We ran PBEsol on SnSi2 in I4/mmm (-2.25% biaxial strain in the (110) plane, other dimensions held) and found that its density of states within about 0.2 eV of the Fermi level is 0.450 states/eV per atom, its mean Fermi velocity is 12.98 10⁵ m/s and its mean in-plane stress, positive in tension is -4.250 GPa.

We ran PBEsol on NbAg in Cmmm and found that its density is 9.859 g/cm³, its mean distance to the nearest neighbour is 2.701 Å, its lattice constant a is 3.308 Å, its lattice constant b is 4.272 Å, its lattice constant c is 4.786 Å and its mean distance from the Nb site to its 14 nearest neighbours is 2.992 Å.

When a sheet of InGaS2 (+0.5% biaxial strain in its plane) is calculated with PBEsol, the mean distance to the nearest neighbour is 2.438 Å, the height between the outermost atoms is 4.906 Å, the shortest distance from Ga to its first shell of neighbours is 2.387 Å and the longest distance from Ga to its first shell of neighbours is 2.607 Å.

We ran CHGNet 0.3.0 (machine-learned potential) on B1 strontium oxide (under uniaxial strain of -1% in the [001] direction) and found that its energy relative to the unstrained cell is 0.692 meV/atom and its uniaxial stress, positive in tension is -1.310 GPa.